{"compound": "amorphous InGaZnO4 (cooled at 270 K/ps)", "system": "O atom (neighbours Zn at 1.91 Å (which has 3 O), In at 2.00 Å (4 O), In at 2.13 Å (5 O); 2.77 Å from the defect) at an O vacancy holding one H (charge +1; as H on metal; the missing O was bonded to 1 In, 1 Ga and 2 Zn; nearest metals Ga at 1.9 Å, Zn at 2.4 Å, Zn at 2.5 Å, In at 2.8 Å and Ga at 3.3 Å)", "method": "LAK ΔSCF on r2SCAN geometries", "remark": "not checked against measurements; a learned potential made the glass; without the cell's charged background, about 0.2 eV higher per unit of positive charge", "core-level O 1s binding-energy shift (relative to its element's mean in the defect-free film) [eV]": -0.07}